Calculated properties

Crystal	Space group	Case	Theory	Remark	top zone-centre optical mode [1/cm]
L12 Mn3Ge	Pm-3m	+2.4% uniaxial strain along [001], other dimensions held	HSE06	doubtful; without LO-TO splitting	221